At the rVV10 level, Y$_{2}$Sc$_{3}$GaN$_{6}$ (space group #12) shows a calculated band gap E$_{g}$ of 0.37 eV.